DFT results

Calculations on Cu on the Mg site in MgZn3SSe3 [Cm] (site fraction 1/4) with AM05 (remark: doubtful: it includes the strain energy of another functional's geometry) yield a substitutional energy of 3.06 eV.
Calculations on Sr4IrRuO8 [Cmmm] with hybrid DFT (HSE06) yield a largest local magnetic moment (spin contribution) of 1.511 Bohr magnetons.